Simulation summary

Formula, Symmetry, Case, Functional, Remark, Result, measured
Ta2Se5, Cmmm, -, RPBE, -, calculated bandgap energy 0.00 eV, -
rutile-type FeF2, -, biaxially strained by +2% in the (001) plane, DFT-r2SCAN, -, maximum atom-resolved spin moment 3.683 μ_B; E(ε) − E(0) 3.014 meV/atom; average in-plane stress (tensile positive) 2.341 GPa, "unstrained FeF2 (P42/mnm): ordered moment 4 μB (for Fe, 23 K)"
Ga3AlO6, Cm, "-1.5% biaxial strain in the (001) plane, other dimensions held", DFT-PBEsol, -, mean NN distance 1.843 Å; shortest Ga–neighbor distance in the first coordination shell 1.824 Å; first-shell Ga bond distance (max.) 2.038 Å, -
Cu2NF, P-4m2, -, DFT-PBE, -, density of electronic states g(E) within roughly 0.2 eV on either side of the Fermi level 0.339 states/eV per atom; average electron speed at the Fermi level 3.391 10⁵ m/s, -
monoclinic Li2ZrO3, C2/c, -0.5% biaxial strain in the (001) plane, MACE-MPA-0 (machine-learned potential), -, E(ε) − E(0) 0.363 meV/atom; average in-plane stress (tensile positive) -1.118 GPa, -
ordered CdS0.5Se0.5, R3m, biaxially strained by -3% in the (0001) plane, Stillinger-Weber (force field), without LO-TO splitting, highest phonon wavenumber at q = 0 (without LO–TO splitting) 376 cm^-1, -
FeBi2ScO6, R3, biaxially strained by -1% in the (0001) plane, PET-OMat-S (machine-learned potential), not the ground state, E(ε) − E(0) 2.280 meV/atom; average in-plane stress (tensile positive) -2.792 GPa, -
hcp Rb, P63/mmc, -, DFT-PBEsol, -, elastic constant C33 5.56 GPa; elastic constant C44 0.87 GPa, -